arsenic triiodide (R3̄), +2% [11̄00] uniaxial strain, lateral dimensions fixed by LDA (remark: doubtful) -> hole mass (harmonic mean over directions) 1.872 m_e
Na2FeO3 (Cmc21) by PBEsol -> volume 14.0 Å³ per atom
ordered W₀.₅Mo₀.₅SSe (Pm), (001) plane strained biaxially by +3%, remaining dimensions unchanged by rev-vdW-DF2 -> energy relative to the unstrained cell 24.91 meV/atom, mean in-plane stress, positive in tension 6.672 GPa
NiAgSn₈ (C222) by SevenNet-l3i5 (machine-learned potential) (remark: without LO-TO splitting) -> highest zone-center phonon 139 cm⁻¹